1. a-SiO2 with an OH site density of 4.1 sites/nm², reaction O-H* + MoO2Cl2 → O-MoO2Cl* + HCl at a full inhibitor layer of butyltrihydroxysilane (bound by Si(nBu)(OH)3 + H* → SiC4H11O2* + H2O; 2.8 per nm²), A = 1.45 nm² per cell: r2SCAN+rVV10 (remark: an unconfirmed saddle; one patch of a glass that a learned potential made; the slab has a lower form) H–Cl distance of the forming or breaking bond in the activated complex 1.44 Å, Mo–O distance of the forming or breaking bond in the activated complex 2.10 Å, O–H distance of the forming or breaking bond in the activated complex 1.36 Å, Mo–Cl distance of the forming or breaking bond in the activated complex 2.84 Å